Computed values

* orthorhombic ZrSBr [Pmmn]: r2SCAN+rVV10 K0 38 GPa
* triclinic cadmium pyroborate [P-1], neutral O vacancy (V(O)), oxygen-rich environment: r²SCAN formation energy 5.10 eV